With TASK, we obtain for an O vacancy near the interface of SiO2 on 4H-SiC(1-100) (0.4 Å into the amorphous SiO2 from interface 1, at a site bonded to 2 Si) (remark: one site in one model; shallow levels aren't counted; its rebonding leaves an atom further out short of a bond; involves a charge that breaks a bond of the interface's own) a stable charge with the Fermi level at the VBM of 4H-SiC of 0.00 e and a stable charge with the Fermi level at the CBM of 4H-SiC of -1 e.